DFT results

Ge4SnSiN8 (R3m), biaxial ε∥ = +1%, (0001) plane by PW91 => orientationally averaged effective hole mass (harmonic average) 0.750 mₑ